bare anatase TiO2(101), ligand transfer O* + CF4 → O-CF3* + F*, which hands F to a top Ti atom (originally bonded to 5 O), 1.55 nm² cell by transition-state theory on r²SCAN+rVV10 (remark: not checked against measurements) -> log10 of the rate per empty site in s⁻¹ for gas-phase reactant at 1 Torr crossing the barrier at 150 °C -22.6, log10 of the rate per empty site in s⁻¹ for gas-phase reactant at 1 Torr crossing the barrier at 250 °C -17.8, log10 of the rate per empty site in s⁻¹ for gas-phase reactant at 1 Torr crossing the barrier at 350 °C -14.5, log10 of the kinetic constant in s⁻¹ for the adsorbed molecule passing over the barrier at 150 °C -15.7, log10 of the kinetic constant in s⁻¹ for the adsorbed molecule passing over the barrier at 250 °C -10.4, log10 of the kinetic constant in s⁻¹ for the adsorbed molecule passing over the barrier at 350 °C -6.7
rock-salt PbSe, Ag_i by r²SCAN+rVV10 -> QTAIM charge of the Ag atom with the defect in the +1 charge state 0.22 e
W (space group Im-3m, #229), kink in the [-111]-directed step bounding the (211) terrace, stepped and kinked (15 7 10) surface, not reconstructed, inter-kink distance = 8.2 Å, terrace width = 11.7 Å, at the W site coordinated by 13 atoms within 3.28 Å by GGA-PBEsol -> outward displacement from the bulk position normal to the vicinal surface 0.08 Å, average bond length change relative to bulk -0.5 %, centroid of the occupied d-projected DOS with respect to E_F -2.76 eV
dissociation of adsorbed SiH2I2 into SiH2I* and I* on Si-terminated Mo3Si(110) bearing 3.0 CO per nm², 1.35 nm² surface supercell by optB88-vdW//rev-vdW-DF2 (remark: the same calculation in rev-vdW-DF2 missed its lab check on clean surfaces' barriers; an adsorbed state may be short-lived) -> E_TS − E(separately adsorbed products) 0.67 eV
amorphous In-Ga oxide (In:Ga = 1:2), In atom (bonded to 6 O at 2.11 to 2.47 Å), defect-free, quenched sample 5 by r²SCAN with semicore states (remark: such values missed their lab check, which had only other elements; a learned potential made the glass) -> quadrupole coupling constant C_Q of ¹¹⁵In 318 MHz
a-SiO2 with a free-OH surface coverage of 1.4 groups/nm², etch step (*O)2SiF2 + H2O(g) → (*O)SiF2(OH) + *OH (H2O breaking the Si-O back bond; once the site has reacted with 1 HF), attack on the 1.61 Å bond of the Si with pre-reaction bonds to F (1.58, 1.58 Å) and O (1.59, 1.61 Å), in a cell of 1.45 nm² by RPBE//r²SCAN+rVV10 (remark: r2SCAN+rVV10 missed its lab check on barriers; one patch of a glass that a learned potential made; one site of one small amorphous model; the surface is metastable, as it has a lower form) -> forward barrier from the adsorbed state 1.35 eV, transition state energy E_TS referenced to the free reactants 1.52 eV, reverse activation barrier 1.97 eV, overall barrier height (largest energy of any state relative to any preceding state) 1.52 eV
homogeneous gas reaction in which Mo(CH2CHCH2)4 and AlH3 swap ligands to yield MoH(CH2CHCH2)3 and AlH2(CH2CHCH2) by ωB97X-D3(BJ) -> entropy of the singlet transition state for step 1 of 2 relative to the separated reactants at 298 K and 1 bar -131.8 J/(mol K), ZPE correction to the TS enthalpy relative to the isolated reactants (singlet surface, step 1 of 2) 3.4 kJ mol⁻¹
non-crystalline Hf2Si2O5N2, one Ar atom, static, min.-energy site, 1 cell, d(center–nearest atom) = 3.1 Å in pristine glass, min. contact d(Ar···O) = 3.12 Å by r²SCAN+rVV10 (remark: a learned potential made the glass) -> harmonic wavenumber ν̃ of the highest-frequency guest mode in a rigid glass matrix 110 cm-1, harmonic vibrational frequency of the guest's 2nd highest mode with the glass atoms frozen 70 cm-1, 3rd highest harmonic vibrational wavenumber of the guest in the rigid glass 50 cm-1
an O vacancy near the interface of amorphous Al2O3 on β-Ga2O3(-201), 3.7 Å into the amorphous Al2O3 from interface 1, at a site bonded to 3 Al by TASK (remark: one site in one model; a metastable level in HSE06; a lower structure may be missing; the same calculation in HSE06 missed its lab check) -> E(+2/+1) − E_V(β-Ga2O3) 3.79 eV
clean (111) surface of platinum, N atom (bonded to 2 C and Hf, and to Pt of the surface; one of 3 alike) of intact adsorbed HfCp(NMe2)3, areal coverage of 0.94 per square nanometer by RPBE ΔSCF on r²SCAN+rVV10 geometries (remark: not checked against measurements) -> core-level N 1s binding-energy shift (relative to N bonded to 2 C and Hf in gaseous HfCp(NMe2)3, a mean over 3 such atoms, after adding the adsorbate-free surface's work function) 1.49 eV
In-Ga-Zn oxide (amorphous, 2:3:1 metal atomic ratio), O atom (bonded to 1 In and 2 Ga; 3.24 Å from the defect) at an O vacancy (charge 0; the missing O was bonded to 2 Ga and 1 Zn; nearest metals Ga at 1.6 Å, Ga at 1.7 Å, Zn at 2.7 Å, Ga at 3.4 Å and Zn at 3.5 Å) by LAK on r²SCAN geometries (remark: such values missed their lab check; a learned potential made the glass) -> ¹⁷O NMR quadrupolar coupling parameter C_Q 3.79 MHz
the aqueous cleavage of the Ge-Si bond of Ge(SiH3)(OH)2-SiH3 (a cluster model of SiGe) by water, 1 further explicit water, in pure water, direct path with no adduct by ωB97M-V/C-PCM//B3LYP-D4 (remark: this method missed its lab check; the change with temperature is unreliable; ωB97M-V's barriers for Ge and SiGe are far above those from measured etch rates) -> per-bond log10 TST rate (rate in s⁻¹) in water alone at T = 80 °C -13.0, per-bond log10 TST rate (rate in s⁻¹) in water alone at T = 160 °C -9.4
interstitial O in the SiO2/Si(110) interface region, 3.2 Å into the amorphous SiO2 from interface 1, bonded to 2 Si at charge 0, bonded to 1 H + 1 Si at charge -2, Fermi level at the VBM of Si, against O2 molecules by HISS (remark: one site in one model; not checked against measurements) -> defect formation energy E_f for q = 0 -2.32 eV
elementary step SiH2I2* → SiH2I* + I* on CoSi(100) (Co/Si termination) precovered with 1.9 ethylcyclopentadienyl (EtCp) per nm², 1.56 nm² surface supercell by rev-vdW-DF2 (remark: the barrier may be too low, as DFT didn't follow the whole path) -> breaking I-Si bond distance at the TS 3.86 Å, magnitude of the TS imaginary frequency with the slab atoms held fixed 28 cm-1, net charge on the adsorbate at the saddle point (Bader partitioning) -0.44 e, zero-point energy correction to the forward activation energy -0.02 eV
fluorinated β-Ga2O3(010) (2.9 nm⁻² terminal F, 8.7 nm⁻² bridging F), etch step *GaF2 + *O + HF(g) + H2O(g) → *GaF2-F + *O-H + H2O(g) (HF splitting its H-F bond over GaF2 and O, with H2O as the proton's relay), at a site with one Ga that starts bonded to F at 1.75, F at 1.99, O at 1.87, O at 1.87 and O at 2.05 Å, 1.37 nm² cell by HSE06-D3(BJ)//r²SCAN+rVV10 (remark: the surface is metastable, as it has a lower form) -> E_LUMO − E_vac of the slab (after the step, any gaseous product desorbed) -5.43 eV
adsorbed Mg cluster of size n = 6 on Ir(111), lowest total energy among the structures sampled, no cluster-surface reaction by RPBE (remark: the same calculation in r2SCAN+rVV10 missed its lab check) -> E_b/n relative to isolated adatoms (positive = attractive) -0.09 eV, energy required to detach a single atom from the cluster onto the bare surface as an isolated adatom -0.13 eV, formation energy per atom with respect to bulk metal -0.76 eV, cohesive energy per atom of the adsorbed cluster, including its bonding to the surface, vs. free atoms (positive = bound) 2.10 eV, fragmentation energy into adsorbed clusters of 4 and 2 atoms -0.08 eV, fragmentation energy into adsorbed clusters of 3 and 3 atoms -0.31 eV
the reaction NiCl2* → NiCl* + Cl* on Ni-terminated δ-Ni2Si(100) (axes b < a < c) precovered with 7.6 CH3 per nm², 1.05 nm² cell by rev-vdW-DF2 (remark: the saddle has no imaginary mode on a rigid slab; the layer rearranges into a higher form than its reference, and a lower one may exist; the search may have missed a lower arrangement of the layer) -> breaking Ni-Cl bond distance at the TS 2.73 Å, net charge on the adsorbate at the saddle point (Bader partitioning) -0.83 e, zero-point energy correction to the forward activation energy -0.01 eV
TaC (space group Fm-3m), free-standing 1.74 nm thick (110) film, 11 atomic layers, 300 K, current along [1-10] by PBEsol on rescaled r²SCAN geometries (remark: not checked against measurements) -> width-normalised ballistic conductance for a chemical potential shift of -0.2 eV 15.7 G₀/nm, width-normalised ballistic conductance for a chemical potential shift of -0.1 eV 15.4 G₀/nm, width-normalised ballistic conductance for a chemical potential shift of +0.1 eV 15.5 G₀/nm, width-normalised ballistic conductance for a chemical potential shift of +0.2 eV 14.8 G₀/nm
Al0.25Ga0.75N/GaN(0001) with the Al0.25Ga0.75N coherently strained to the substrate, Ga atom (bonded to 3 N at 1.94 Å; 2.0 Å from the defect's centre; 6.1 Å into the Al0.25Ga0.75N from the interface at the N face (000-1) of GaN) at an N vacancy (charge +1; 6.1 Å into the Al0.25Ga0.75N from the interface at the Ga face (0001) of GaN) in a stack by PBEsol ΔSCF on HSE06 geometries (remark: atoms' shifts narrowly missed their lab check; one small model of the interface; the alloy is an ordered stand-in; includes this model's interface dipole) -> E_B(Ga 2p) − ⟨E_B⟩(Ga 2p inside defect-free GaN) 0.57 eV, initial-state contribution to the Ga 2p core-level shift relative to the mean line position inside defect-free GaN 0.93 eV, final-state contribution to the Ga 2p binding-energy shift relative to the mean line inside defect-free GaN -0.36 eV
hydroxylated monoclinic HfO2(-111), with 2.3 terminal OH and 2.3 bridging OH per nm², O atom (in C6H15O3Ti; bonded to C and Ti) of the adsorbed product of the step O-Ti(OiPr)3* + H2O → O-Ti(OH)(OiPr)2* + iPrOH (earlier: Ti(OiPr)4 binds at O-H and loses OiPr as iPrOH), coverage 0.76 per nm² by HSE06 ΔSCF on r²SCAN+rVV10 geometries (remark: not checked against measurements; the product may have lower forms) -> O 1s CLS relative to the O bonded to C and Ti in gas-phase titanium(IV) isopropoxide, Ti(OiPr)4 -0.05 eV
amorphous In-Zn-O with In:Zn = 1:3, O atom (bonded to 1 In and 3 Zn; 3.35 Å from the defect) at interstitial H (charge -1; as a hydroxyl; nearest metals Zn at 2.4 Å, Zn at 2.4 Å, Zn at 2.7 Å, Zn at 2.8 Å and Zn at 2.9 Å) by r²SCAN (remark: not checked against measurements; a learned potential made the glass; it may ionize in a larger cell; metals trap two of the electrons, and in HSE06 such forms are almost never as stable as charge +1; includes a lasting rearrangement of the glass; without the cell's charged background, about 0.2 eV higher per unit of positive charge; with the core hole its sign may differ) -> O 1s BE shift (initial state only) vs. mean O BE of the defect-free film 0.24 eV, O 1s binding energy shift without final-state effects, relative to the same atom in the absence of the defect 0.03 eV
RuSi (space group Pm-3m, #221), relaxed [111] tensile loading at a fixed hydrostatic pressure of −2 GPa, stress and strain measured from equilibrium at that pressure by r²SCAN (remark: past the first instability in r2SCAN) -> bond distance r_Ru–Si (bond with the largest elongation, ε_tensile = 7.5%) 2.719 Å, bond distance r_Ru–Si (bond with the largest elongation, ε_tensile = 10%) 2.782 Å, bond distance r_Ru–Si (bond with the largest elongation, ε_tensile = 12.5%) 2.845 Å, bond distance r_Ru–Si (bond with the largest elongation, ε_tensile = 15%) 2.908 Å, bond distance r_Ru–Si (bond with the largest elongation, ε_tensile = 17.5%) 2.972 Å, bond distance r_Ru–Si (bond with the largest elongation, ε_tensile = 20%) 3.035 Å
amorphous In-Ga oxide (In:Ga = 1:5), Ga atom (bonded to 4 O; 3.03 Å from the defect) at an O vacancy holding two H (charge +2; as one H on metal and a hydroxyl; the missing O was bonded to 1 In and 2 Ga; nearest metals Ga at 1.8 Å, Ga at 1.9 Å, In at 2.3 Å, Ga at 3.1 Å and Ga at 3.3 Å) by r²SCAN (remark: not checked against measurements; a learned potential made the glass; without the cell's charged background, about 0.2 eV higher per unit of positive charge; with the core hole its sign may differ) -> Ga 1s BE shift (initial state only) vs. mean Ga BE of the defect-free film 0.13 eV, Ga 1s binding energy shift without final-state effects, relative to the same atom in the absence of the defect 0.17 eV
clean bixbyite Y2O3(111) surface, surface O atom (bonded to 3 Y, and to Hf of the adsorbate; 0.3 Å below the adsorbate-free surface's top heavy atom; one of 3 alike) beside reacted HfCl4 (split into Cl3Hf (on O and Y) and Cl (on Y)), areal coverage of 0.52 per square nanometer by r²SCAN+rVV10 (remark: other products may be lower) -> shortest O-Y bond distance 2.29 Å, longest O-Y bond distance 2.55 Å, r(O_surf–Hf_ads) 2.05 Å
a Si dangling bond (backed by three O) near the interface of SiO2 on Si0.75Ge0.25(110) strained to Si, 4.3 Å into the amorphous SiO2 from interface 2, total charge 0, reaction: Si-H + HCl → Si-Cl + H2 by HSE (remark: one path at one site in one model; an end point may not be fully relaxed; not checked against measurements) -> energy at the top of the reaction barrier, taking the isolated uncharged passivated site plus HCl in vacuum as zero 2.30 eV, energy of the reaction end point, taking the isolated charge-neutral passivated site plus HCl(g) as zero -0.24 eV, reaction energy ΔE_r with non-interacting reactants and non-interacting products -0.40 eV
free-standing (100) slab of polar orthorhombic (Pca21) ZrO2 with 6 cation layers, polarization axis c, 1×2 in-plane supercell, no surface passivation, 2 Zr replaced by In plus 1 O vacancy per 51 Å², substitution in the cation layer nearest the surface by LDA on r²SCAN+rVV10 geometries (remark: not checked against measurements; the doped film is only metastable) -> dopant solution energy per In atom, bixbyite In2O3 consumed and monoclinic ZrO2 released 0.088 eV per In, change in vacuum-level offset upon doping (face nearer the dopants minus far face) 0.00 eV
Pd (space group Fm-3m, #225), P_i, 1 bar P2 atmosphere, in the absence of compound formation by PBEsol on rescaled r²SCAN geometries (remark: not checked against measurements; run without spin, though r2SCAN would give the crystal moments; beyond the dilute limit, so only a formal value) -> base-10 logarithm of the solid solubility of phosphorus at 100 °C in atoms per matrix atom 24.1, base-10 logarithm of the solid solubility of phosphorus at 400 °C in atoms per matrix atom 11.1, base-10 logarithm of the solid solubility of phosphorus at 800 °C in atoms per matrix atom 5.2
borosilicate glass with an atomic ratio B:Si = 4:15 (modeled as Si30B8O72), one triplet O2 molecule, at one cell's bottleneck, in a ring of 6 Si, 2 B and 8 O atoms, centred 2.05 Å from the nearest atom of the undisturbed glass, closest contact O to O 2.43 Å by r²SCAN+rVV10 (remark: not checked against measurements; the glass is a bond-switching model; the search can miss sites where the gas takes an electron or reacts) -> bottleneck energy of the easiest permeation path through the glass, relative to the permeant in vacuum 0.74 eV, migration barrier from the lowest-energy site to the highest saddle point on the most favorable path through the glass 1.03 eV, change in the permeation barrier due to zero-point motion 0.05 eV
zinc-blende InP (space group F-43m, #216), Pt_In, N↑ − N↓ equivalent to 3 μB at q = 0 and 2 μB at q = -1 by HSE (remark: the spin is unsure; such values missed their lab check) -> luminescence band width at 0 K for capture of an electron by the defect with charge 0 0.11 eV, spectral width of the emission at T = 0 K (h⁺ capture, initial q = -1) 0.14 eV
α-Al2O3 (space group R-3c, #167), Zn_Al-V_O, charge 0, spin 1/2, about C1 symmetry, nucleus: Al with 5 O at 1.83 to 1.95 Å, 3.09 Å from the atom with the most spin by HSE (remark: the isotropic part lacks core polarization) -> ²⁷Al Fermi contact coupling A_iso 135 MHz, b(²⁷Al) = (A_∥ − A_iso)/2 12.9 MHz
adsorbed H atom on the Al-terminated RuAl(100) surface precovered with 3.7 N(CH3)2/nm², 1.07 nm² surface supercell by optB88-vdW//rev-vdW-DF2 (remark: the same calculation in rev-vdW-DF2 missed its lab check on clean surfaces; the layer has a lower arrangement that the search missed) -> energy of formation from H2(g) -0.18 eV, adsorption energy relative to that on the clean surface (positive = destabilized) 0.07 eV
rhombohedral perovskite LaAlO3, Pd_i, chemical potentials referenced to the elemental phases by HSE (remark: a lower state may be missing; a hybrid suits this metal reservoir poorly; not checked against measurements) -> formation energy ΔE_f with the Fermi level at the center of the bandgap 6.52 eV, most stable charge state with the Fermi level at midgap 1 e, ΔE_f(q = +2) with the Fermi energy at the VBM 1.05 eV, ΔE_f(q = +1) with the Fermi energy at the VBM 3.78 eV, ΔE_f(q = 0) with the Fermi energy at the VBM 7.27 eV